First-principles data

Ta2ZrMoC2 [P3m1] / SCAN / electronic DOS in a window of about ±0.2 eV centered on the Fermi energy 0.561 states/eV per atom
Ba2PbSnSe6 [P4/mmm, no. 123] / r2SCAN meta-GGA (remark: doubtful) / electronic DOS in a window of about ±0.2 eV centered on the Fermi energy 0.545 states/eV per atom